Task: estimate the r2SCAN+rVV10 result for 68.7SiO2–28.7MgO–2.6Al2O3 glass (mol%) (remark: a learned potential made the glass).
Answer: density ρ 2.563 g/cm³, E-modulus 86.2 GPa, average cation coordination number 4.22, average bond length d_avg 1.760 Å and formation energy relative to the pure elements -2.98 eV per atom

Task: estimate the DFT-r2SCAN result for amorphous Zr51Si49 oxide (remark: a learned potential made the glass).
Answer: ε_s 11.3

Q: What does r2SCAN with HSE06's shift give for 53.2In2O3–27Ga2O3–19.8GeO2 glass (mol%) (remark: a learned potential made the glass)?
A: The refractive index (633 nm) is 2.015.

Task: estimate the r2SCAN+rVV10 result for 71SiO2–29MgO glass (mol%) (remark: a learned potential made the glass).
Answer: density ρ 2.524 g/cm³, E-modulus 78.8 GPa, average cation coordination number 4.17, average bond length d_avg 1.747 Å and formation energy relative to the pure elements -2.96 eV per atom

Task: estimate the r2SCAN+rVV10 result for 35SiO2–27.1ZrO2–13Al2O3–24.9TiO2 glass (mol%) (remark: a learned potential made the glass).
Answer: density ρ 3.510 g/cm³, E-modulus 92.9 GPa, average cation coordination number 4.85, average bond length d_avg 1.873 Å and formation energy relative to the pure elements -3.23 eV per atom

Q: What does DFT-r2SCAN give for Ge27Sb21S39Se13 glass (remark: a learned potential made the glass)?
A: The ε_s is 15.8.

Q: What does DFT-r2SCAN give for Hf0.66Si0.18Sr0.16O1.079N0.508 glass (remark: a learned potential made the glass)?
A: The ε_s is 16.9.

Q: What does r2SCAN+rVV10 give for Ga30Ge14As6Te50 glass (remark: a learned potential made the glass)?
A: The density ρ is 5.325 g/cm³, the E-modulus is 32.7 GPa, the mean coordination number is 3.23, the average bond length d_avg is 2.646 Å and the formation energy relative to the pure elements is -0.175 eV per atom.

Task: estimate the r2SCAN+rVV10 result for amorphous Sn56Si23In21 oxide (remark: a learned potential made the glass).
Answer: density ρ 5.677 g/cm³, E-modulus 106 GPa, average cation coordination number 5.37, average bond length d_avg 2.014 Å and formation energy relative to the pure elements -2.02 eV per atom

Task: estimate the r2SCAN+rVV10 result for As41Ag5Se54 glass (remark: a learned potential made the glass).
Answer: density ρ 4.765 g/cm³, E-modulus 20.5 GPa, mean coordination number 2.66, average bond length d_avg 2.479 Å and formation energy relative to the pure elements -0.0201 eV per atom

Task: estimate the r2SCAN with HSE06's shift result for amorphous Zn55Sn45 oxide (remark: a learned potential made the glass).
Answer: refractive index (633 nm) 2.077

Task: estimate the DFT-r2SCAN result for 53.7Al2O3–31.5Sc2O3–14.8HfO2 glass (mol%) (remark: a learned potential made the glass).
Answer: ε_s 12.3

Task: estimate the r2SCAN with HSE06's shift result for amorphous Hf52Si32La16 oxynitride with 20% N (remark: a learned potential made the glass).
Answer: computed Tauc gap energy E_T 4.36 eV and refractive index (633 nm) 2.025

Q: What does r2SCAN+rVV10 give for 81.7SnO2–18.3Ga2O3 glass (mol%) (remark: a learned potential made the glass)?
A: The density ρ is 6.247 g/cm³, the E-modulus is 132 GPa, the average cation coordination number is 5.56, the average bond length d_avg is 2.024 Å and the formation energy relative to the pure elements is -1.81 eV per atom.

Q: What does DFT-r2SCAN give for amorphous Ge22Sb22Te32Se24 (remark: a learned potential made the glass)?
A: The ε_s is 26.9.

Q: What does r2SCAN with HSE06's shift give for Ge20Te74Se6 glass (remark: a learned potential made the glass; this method failed a lab check: Tauc gap, between like materials)?
A: The computed Tauc gap energy E_T is 0.738 eV.

Q: What does r2SCAN with HSE06's shift give for As36Ga28S36 glass (remark: a learned potential made the glass; this method failed a lab check: Tauc gap, between like materials)?
A: The computed Tauc gap energy E_T is 1.42 eV.

Task: estimate the r2SCAN+rVV10 result for 29.2In2O3–35SnO2–16.8Ga2O3–19ZnO glass (mol%) (remark: a learned potential made the glass).
Answer: density ρ 6.362 g/cm³, E-modulus 115 GPa, average cation coordination number 5.26, average bond length d_avg 2.061 Å and formation energy relative to the pure elements -1.80 eV per atom

Task: estimate the DFT-r2SCAN result for 47.6In2O3–42.9Ga2O3–9.5ZnO glass (mol%) (remark: a learned potential made the glass).
Answer: ε_s 14.0

Task: estimate the DFT-r2SCAN result for Hf0.59La0.41O1.283N0.341 glass (remark: a learned potential made the glass).
Answer: ε_s 22.7

Q: What does DFT-r2SCAN give for amorphous Si50Al31Zr19 oxide (remark: a learned potential made the glass)?
A: The ε_s is 7.78.

Task: estimate the DFT-r2SCAN result for Al0.54Sr0.46O0.759N0.341 glass (remark: a learned potential made the glass).
Answer: ε_s 11.6

Q: What does r2SCAN+rVV10 give for amorphous Ge78Ti22 oxide (remark: a learned potential made the glass)?
A: The density ρ is 3.634 g/cm³, the E-modulus is 50.3 GPa, the average cation coordination number is 4.26, the average bond length d_avg is 1.774 Å and the formation energy relative to the pure elements is -2.05 eV per atom.

Task: estimate the r2SCAN with HSE06's shift result for 80.2ZnO–19.8In2O3 glass (mol%) (remark: a learned potential made the glass).
Answer: refractive index (633 nm) 2.157

Task: estimate the r2SCAN+rVV10 result for Si0.93Ba0.07O0.965N0.643 glass (remark: a learned potential made the glass).
Answer: density ρ 2.875 g/cm³, E-modulus 116 GPa, average cation coordination number 4.22, average bond length d_avg 1.828 Å and formation energy relative to the pure elements -2.14 eV per atom

Q: What does DFT-HSE06 give for Ge39Se61 glass (remark: a learned potential made the glass)?
A: The computed bandgap energy with band tails omitted is 2.04 eV.

Q: What does DFT-r2SCAN give for amorphous Fe63Zr20P17 (remark: a learned potential made the glass)?
A: The density ρ is 6.945 g/cm³ and the formation energy relative to the pure elements is -0.272 eV per atom.

Q: What does r2SCAN with HSE06's shift give for As21Ge20P15Te44 glass (remark: a learned potential made the glass)?
A: The refractive index (1550 nm) is 4.423.

Task: estimate the DFT-r2SCAN result for amorphous Sn77Hf23 oxide (remark: a learned potential made the glass).
Answer: ε_s 15.4

Q: What does r2SCAN+rVV10 give for 40.8Nb2O5–49.3SiO2–9.9TiO2 glass (mol%) (remark: a learned potential made the glass)?
A: The density ρ is 3.478 g/cm³, the E-modulus is 61.6 GPa, the average cation coordination number is 4.92, the average bond length d_avg is 1.845 Å and the formation energy relative to the pure elements is -2.89 eV per atom.

Q: What does DFT-HSE06 give for Sb25Ge14Se48.2Te12.8 glass (remark: a learned potential made the glass)?
A: The computed bandgap energy with band tails omitted is 1.89 eV.

Q: What does DFT-HSE06 give for Si0.52Al0.3Y0.18O0.993N0.511 glass (remark: a learned potential made the glass)?
A: The computed band gap including tail states is 4.30 eV.